At the HSE level, PbCeGe2O8 (space group I-4) shows a theoretical band gap of 2.28 eV.